formula, symmetry, system, functional, remark, result
the aqueous cleavage of the Si-P bond of Si(OH)3-PH2 (a cluster model of phosphorus-doped silicon) by HF2⁻, -, "3 further explicit waters, etchant at 1 mol/L, associative path", DLPNO-CCSD(T)/CBS//B3LYP-D4 plus ωB97M-V/SMD solvation, this method missed its lab check, "G_rel of the reactant complex (RC) at 25 °C, with the infinitely separated reactants set to zero 12.8 kJ mol⁻¹; Gibbs free energy of the first transition state (Si-F bond formation) relative to the separated reactants at 25 °C 47.9 kJ mol⁻¹; relative free energy ΔG of the adduct IM1 at 25 °C (separated reactants taken as zero) 35.8 kJ mol⁻¹; free energy of the second transition state (Si–P bond breaking) relative to the isolated reactants at 25 °C 42.2 kJ mol⁻¹; G_rel of intermediate 2 after bond scission and attachment of a new group to the center (25 °C, reference: separated reactants) 23.2 kJ mol⁻¹; TS3 free energy referenced to the free reactants (H transfer, 25 °C) 30.9 kJ mol⁻¹"
reaction MoO2(acac)2* → MoO2(acac)* + acac* on Mo(110) precovered with 9.1 NH per nm², -, "1.75 nm² cell, acac: acetylacetonate", optB88-vdW//rev-vdW-DF2, "the same calculation in rev-vdW-DF2 missed its lab check on clean surfaces' barriers; the layer rearranges into a higher form than its reference, and a lower one may exist; the layer has a lower arrangement that the search missed; the barrier may be too high, as the path starts above the reactants' lowest state; only an estimate, as no saddle converged", "ETS − EIS, with the adsorbed reactant as initial state 2.34 eV"
beta-Ga2O3, C2/m, "C on O's site next to interstitial H, on the O site with 3 Ga neighbours at a mean 1.91 Å, net spin 0 μB at charge +3 and 1 μB at charge +2, in a metastable form at charge +3", hybrid DFT (HSE06), it has rearranged away from the named sites; one charge is never the lowest (negative U); the host also self-traps holes; such energies were too low in their lab check, "vertical transition energy for radiative hole capture, initial charge state +2 0.30 eV; vertical excitation energy from the VBM to the defect level, initial charge state +3 3.52 eV"
wurtzite GaN, P63mc, "Mn on Ga's site next to interstitial H, charge +1, spin 2, about Cs symmetry, nucleus: Ga with 4 N at 1.94 to 2.02 Å, 4.45 Å from the atom with the most spin", r2SCAN on HSE06 geometries, the isotropic part lacks core polarization; in a test radical the isotropic part was over 25% off the all-electron value, Fermi contact term for ⁶⁹Ga 24.3 MHz; Ga-69 dipolar hyperfine constant A_dip (A∥ = A_iso + 2A_dip) 2.21 MHz
amorphous indium gallium zinc oxide with an atomic ratio of In:Ga:Zn = 1:1:2, -, "O atom (bonded to 1 In and 2 Zn; 2.89 Å from the defect) at interstitial H (charge +1; as a hydroxyl; nearest metals Zn at 2.5 Å, Zn at 2.5 Å, In at 2.7 Å, In at 2.7 Å and In at 2.7 Å)", DFT (r2SCAN), "not checked against measurements; a learned potential made the glass; includes a lasting rearrangement of the glass; without the cell's charged background, about 0.2 eV higher per unit of positive charge; with the core hole its sign may differ", initial-state chemical shift of the O 1s binding energy from its mean in the defect-free film -0.41 eV; initial-state oxygen 1s core-electron binding energy minus that of the same atom without the defect 0.15 eV
rearranged form of amorphous Al2O3 with F, -, "recoil ejection of AlF2 from the surface, kick along the outward normal to the group AlF2 as a whole with ligands that it shared with its neighbours, which has 4 Al-O and 2 F-Al bonds to the surface and whose Al lies 2.99 Å below the highest atom, 1.11 nm² cell at 0 K, one trajectory after a recoil of 22.45 eV", r2SCAN molecular dynamics, a learned potential made the glass, largest substrate-atom displacement u_max at the instant the emitted AlF2 gets clear 2.31 Å
NiAl, No. 221, "random substitution of aluminum by tungsten, 11.8 defects per 100 lattice sites, i.e. 24% of the Al sublattice", DFT-PBEsol, -, typical nearest-neighbor distance d(W–W) 2.61 Å; typical shortest W–Al distance for each W atom 2.85 Å; typical shortest W–Ni distance for each W atom 2.49 Å; typical nearest-neighbor distance d(Al–Al) 2.82 Å; typical shortest Al–Ni distance for each Al atom 2.44 Å; typical nearest-neighbor distance d(Ni–Ni) 2.75 Å
alpha-cristobalite SiO2 (101) surface carrying 4.9 × 10¹⁴ single silanols/cm², -, "band of the O-H stretch of weakly hydrogen-bonded OH bonded to Si (the lower in wavenumber of 2 such; 2 modes per cell) at the reacting site after the step Zn-O-H* + HfCl4 → Zn-O-HfCl3* + HCl (earlier: ZnMe2 binds at O-H and loses Me as CH4, then H2O replaces the grafted group's Me with OH, releasing CH4), cell covering 1.6 square nanometres", r2SCAN+rVV10, such values missed their lab check in r2SCAN+rVV10; the product may have lower forms, intensity-weighted ⟨ν̃_harm⟩ 3700 cm-1; ν̃_harm with H replaced by ²H 2695 cm-1
the aqueous cleavage of the Si-O bond of Si(OH)3-OC(O)CH3 (a cluster model of deposited SiO2) by water, -, "3 further explicit waters, in pure water, associative path", ωB97M-V/C-PCM//B3LYP-D4, this method missed its lab check, "G_rel of the reactant complex (RC) at 25 °C, with the infinitely separated reactants set to zero 7.1 kJ mol⁻¹; Gibbs free energy of the first transition state (Si-O bond formation) relative to the separated reactants at 25 °C 39.4 kJ mol⁻¹; free energy of the adduct intermediate relative to the isolated reactants at 25 °C 30.6 kJ mol⁻¹; ΔG of the product complex vs. separated reactants (25 °C) -5.2 kJ mol⁻¹"
the reaction C2H2* → CHC* + H* on Ru/Si-terminated CsCl-type RuSi(110) precovered with 14.4 Si per nm², -, 0.97 nm² cell, RPBE//rev-vdW-DF2, "the surface itself rearranges; an adsorbed state may be short-lived; the barrier may be too high, as the path starts above the reactants' lowest state; the barrier may be too low, as DFT didn't follow the whole path", "ETS − EIS, with the adsorbed reactant as initial state 1.92 eV"
HfZrO4, Pc, "Al on Hf's site next to F on O's site, polar orthorhombic phase, Hf and Zr in alternate (001) planes, charge +1, spin 1/2, on the O site with 2 Hf and 1 Zr at a mean 2.11 Å, about C1 symmetry, nucleus: O with 1 Al at 1.88 Å and 2 Zr at 2.05 to 2.22 Å, 2.65 Å from the atom with the most spin", DD-PBE0 on HSE06 geometries, "a lower, rearranged state exists", isotropic hyperfine parameter a for ¹⁷O -7.25 MHz; ¹⁷O anisotropic hfi parameter (A∥ − a)/2 -6.90 MHz; local spin population from Voronoi analysis 0.039 electrons
m-HfO2(010) with TiN(001) top and bottom electrodes and 3.7 additional O atoms per nm², -, Ti atom (bonded to 1 H at 1.97 Å and 5 N at 2.02 to 2.17 Å; bonded to the added H; 4.1 Å into the electrode from the electrode's other outer plane) at interstitial H (2.7 Å into the electrode from the electrode's outer plane) in a stack, r2SCAN ΔSCF, atoms' shifts narrowly missed their lab check; one small model of the interface, Ti 2p BE shift vs. the same atom without the defect -0.18 eV
Al(Me-amd)Cl adsorbed on Al/Cu-terminated θ-CuAl2(101), -, "Me-amd: N,N'-dimethylacetamidinate", rev-vdW-DF2, this method missed its lab check, E_f [Al(s)/CH4(g)/NH3(g)/HCl(g)/H2(g) references] 1.04 eV
CH3CH2I* → CH3CHI* + H* on Ir(111) at a MeCp precoverage of 1.9 nm⁻², -, 1.61 nm² of surface per periodic cell, harmonic transition-state theory on RPBE//rev-vdW-DF2, "the barrier may be too high, as the path starts above the reactants' lowest state; the reactant is unbound in this method, so this means little", decadic logarithm of the forward rate coefficient in s⁻¹ at 200 °C -1.4; decadic logarithm of the forward rate coefficient in s⁻¹ at 300 °C 1.0; decadic logarithm of the forward rate coefficient in s⁻¹ at 400 °C 2.7
"HF2⁻-mediated aqueous cleavage, with NH4⁺, of the Si-Si bond of Si(OH)-Si at a cage corner, in a ten-atom silicon cluster model capped with H mimicking a (111) face", -, "associative reaction path, 1 M etchant as a preformed complex, 3 added explicit waters", ωB97M-V/C-PCM//B3LYP-D4, "this method missed its lab check; no saddle was found, so a constrained structure stands in for it", Gibbs free energy of TS2 (Si–Si cleavage and H transfer) relative to the separated reactants at 25 °C 70.9 kJ mol⁻¹
zircon-type HfSiO4, -, "Al_Si-N_O associate, charge +3, spin 1/2, about C1 symmetry, nucleus: Hf with 8 O at 2.00 to 2.41 Å, 3.29 Å from the atom with the most spin", hybrid DFT (HSE06), the isotropic part lacks core polarization, ¹⁷⁷Hf principal hyperfine coupling constant (smallest in magnitude) 18.2 MHz; ¹⁷⁷Hf principal hyperfine coupling constant (middle by magnitude) 18.5 MHz; ¹⁷⁷Hf principal hyperfine coupling constant (largest in magnitude) 27.3 MHz
"W(CH3)3F3 + Al(CH3)3 → W(CH3)4F2 + Al(CH3)2F TS (ligand exchange, gas phase)", -, "S = 0 pathway, step 1 of 2", ωB97X-D3(BJ), -, W–F distance (bond broken in the reaction) 2.03 Å; Mayer bond index of the W-F bond that the reaction cleaves 0.50; Al–C distance (bond broken in the reaction) 2.01 Å; Mayer bond index of the Al-C bond that the reaction cleaves 0.83; W–C separation for the bond created by the reaction 3.08 Å; W-C Mayer bond order (bond formed by the reaction) 0.28
fluorinated bixbyite In2O3(111) with 3.4 F/nm², -, "ligand transfer F* + Ga(NMe2)3 → NMe2* + GaF(NMe2)2, which hands NMe2 to a top In atom (originally bonded to 3 O and 3 F), simulation cell with a 1.78 nm² cross-section parallel to the surface", rev-vdW-DF2//r2SCAN+rVV10, r2SCAN+rVV10 missed its lab check on barriers; a higher saddle may lie on the way, "relative energy of the transition state, with the separated reactants as zero -0.39 eV"
"zinc-blende ZnS(110) with as many H2S as top-layer Zn, one in three dissociated to SH and H", -, "Br atom (bonded to Zn of the surface; accepting 2 H bonds from S) of reacted HBr (split into Br (on Zn) and H (on S)), 0.82 nm⁻² coverage", r2SCAN ΔSCF on r2SCAN+rVV10 geometries, "its lab check passed, but had no case like this; the surface is metastable, as it has a lower form; other products may be lower", BE(Br 3d5/2) relative to E_vac of the surface prior to adsorption (single-line experimental calibration) 73.27 eV
a-La2Hf2O7, -, "reaction Hf-O + H2 → Hf-H + H-O of one molecule with one Hf-O bond, for one 1.98 Å Hf–O bond chosen for a low-energy transition state, attacked Hf bonded to 6 O, leaving O bonded to 1 Hf and 2 La at 106° and 128° to that bond", r2SCAN+rVV10, this method missed its lab check on reaction energies; a learned potential made the glass; other bonds change too; the search is unsure in glasses with a metal; the attacked bond doesn't fully break; the energy may include a settling of the glass, "reaction free energy (25 °C, 1 bar of each gas) 1.06 eV; reaction free energy (400 °C, 1 bar of each gas) 1.55 eV; reaction free energy (900 °C, 1 bar of each gas) 2.21 eV"
amorphous SiO2 on amorphous InGaZnO4, -, "O atom (bonded to 1 H at 1.00 Å, 1 Ga at 1.86 Å and 2 Zn at 2.13 to 2.28 Å; bonded to the added H; 6.8 Å into the amorphous InGaZnO4 from the interface) at W on Ga's site with added H (charge +4; 6.8 Å into the amorphous InGaZnO4 from the interface) in a stack", HSE06 ΔSCF, atoms' shifts narrowly missed their lab check; one small model of the interface; includes a wider rearrangement of the stack; an unsure alignment, O 1s BE shift vs. the same atom without the defect 2.61 eV
reaction Ni(tmeda)Cl2* → Ni(CH3N(CH2)CH2CH2N(CH3)CH3)Cl2* + H* on Al-terminated Ni2Al3(10-11), -, tmeda: tetramethylethylenediamine, harmonic transition-state theory on RPBE//rev-vdW-DF2, "may be bound too weakly, as this method favours another spin; it probably has a faster way to split", "decadic logarithm of the forward rate coefficient in s⁻¹ at 200 °C -1.3; decadic logarithm of the forward rate coefficient in s⁻¹ at 300 °C 1.2; decadic logarithm of the forward rate coefficient in s⁻¹ at 400 °C 2.9; log10(k_rev/s⁻¹) at 300 °C, per site at unit coverages -1.4; common logarithm of the reaction probability per molecule striking the surface from the gas at 300 °C 0.0"
clean diamond(001)-2×1, -, "neutral Si atom on C's site, cell cross-section 1.01 nm² parallel to the surface", r2SCAN+rVV10, -, Bader charge of the Si atom in the second atomic layer 2.98 e; Bader charge of the Si atom (in the fourth atomic layer (between the dimer rows)) 3.03 e; net Bader charge on the Si atom in the sixth atomic layer 3.07 e; Bader charge of the Si atom (in the ninth atomic layer) 3.07 e
the aqueous cleavage of the Si-N bond of Si(NH2)3-NH2 (a cluster model of silicon nitride) by H3PO4, -, "6 further explicit waters, etchant at 1 mol/L, associative path", ωB97M-V/C-PCM//B3LYP-D4, this method missed its lab check, "G_rel of the reactant complex (RC) at 25 °C, with the infinitely separated reactants set to zero -5.9 kJ mol⁻¹; activation free energy ΔG‡ from the isolated reactants to TS1 at 25 °C (H transfer with formation of the Si-O bond) 26.4 kJ mol⁻¹; free energy of the adduct intermediate relative to the isolated reactants at 25 °C -66.1 kJ mol⁻¹; free energy of the second transition state (Si–N bond breaking) relative to the isolated reactants at 25 °C -29.9 kJ mol⁻¹; ΔG of the product complex vs. separated reactants (25 °C) -89.9 kJ mol⁻¹"
Co, P63/mmc, "free-standing 1.52 nm diameter [2-1-10] nanowire, 43 atoms per repeat", RPBE on rescaled PBEsol geometries, not checked against measurements, energy per atom relative to the bulk crystal at 0 K 0.385 eV per atom; excess energy normalized by the nominal surface area at 0 K 2.16 J m⁻²
"vacancy-compensated Eu-doped Hf0.5Zr0.5O2 (monoclinic, P21/c) with 6.25% Eu on cation sites and 1.56% vacancies on O sites", -, "zero stress, one Hf15Zr15Eu2O63 special quasirandom structure (SQS)", r2SCAN+rVV10, not checked against measurements, E − E_Pca2_1 -22.9 meV per formula unit
amorphous In-Zn oxide (In:Zn = 2:1), -, "In atom (bonded to 6 O; to 5 O without the defect; 3.80 Å from the defect) at interstitial H (charge +1; as a hydroxyl; nearest metals Zn at 2.3 Å, Zn at 2.4 Å, In at 2.7 Å, Zn at 2.9 Å and In at 2.9 Å)", LAK on r2SCAN geometries, "such values missed their lab check, which had only other elements; a learned potential made the glass", ¹¹⁵In NMR quadrupolar coupling parameter C_Q 255 MHz
Ag, -, "Mo_Ag-V_Ag associate, in the lowest-energy configuration along its migration path", RPBE, a rival form or path lies close; the same calculation in PBEsol missed its lab check, "lowest principal elastic dipole moment (positive sign: defect expands the lattice) -2.1 eV; intermediate principal elastic dipole component (sign convention: positive = expansive) -1.8 eV; P1 (elastic dipole principal values ordered P1 ≥ P2 ≥ P3, positive for dilatation of the crystal) -1.8 eV"
clean (110)-oriented InSb surface, -, "neutral Zn atom on In's site, cell cross-section 1.80 nm² parallel to the surface", HSE06-D3(BJ)//r2SCAN+rVV10, r2SCAN+rVV10 missed its lab check; its electronic state is in doubt, "E_seg(6→surface), negative = favourable -0.11 eV; ΔE_seg from layer 6 to layer 2, negative when the atom prefers layer 2 0.10 eV; segregation energy, 6th atomic layer → 3rd atomic layer (negative = favourable) -0.01 eV; layer-6-to-layer-4 segregation energy, negative values favour segregation -0.02 eV"
V single atom on defective free-standing 1H-MoSe2 monolayer with a seven-atom vacancy (1 Mo + its 6 Se neighbours), -, -, rev-vdW-DF2 on r2SCAN+rVV10 geometries, the same calculation in r2SCAN+rVV10 missed its lab check; the top is a crossing of two electronic states; includes a lasting relaxation of the sheet; the empty opening is metastable, "ETS − E_free atom for penetration through the sheet -6.00 eV; energy difference between the penetration transition state and an adatom on the pristine sheet, positive if the transition state is higher -3.84 eV"
amorphous ternary oxide containing gallium and zinc in a mole ratio of 1 to 1, -, "Ga atom (bonded to 5 O at 1.86 to 2.11 Å), defect-free quenched configuration #7", r2SCAN with semicore states, such values missed their lab check; a learned potential made the glass, ⁷¹Ga quadrupole coupling constant (C_Q) 18.1 MHz
gas-phase reaction Hf(MeCp)2(CH3)2 + Si(NH2)4 → Hf(MeCp)(CH3)2(NH2) + Si(NH2)3(cyclo[C(CH3)CHCHCHCH]), -, second reactant: a molecular model of an amino group; surface modeled: silicon nitride, transition-state theory with Eckart tunneling on ωB97M-V//ωB97X-D3(BJ), "not checked against measurements; another of the model's groups binds in the highest saddle, which may lie too low", log10 k_HPL at 100 °C (k in cm³/molecule/s) -41.1; log10 k_HPL at 200 °C (k in cm³/molecule/s) -35.9; log10 k_HPL at 300 °C (k in cm³/molecule/s) -32.5; log10 k_HPL at 400 °C (k in cm³/molecule/s) -30.1